Within r2SCAN+rVV10, K2Pu2ZrSe6 in C2/m is found to have a computed minimum direct band gap of 0.54 eV and a computed band gap with SOC of 0.43 eV.

Li2NiSiO4 in Pc was studied in HSE06, where its computed minimum direct band gap equals 4.52 eV.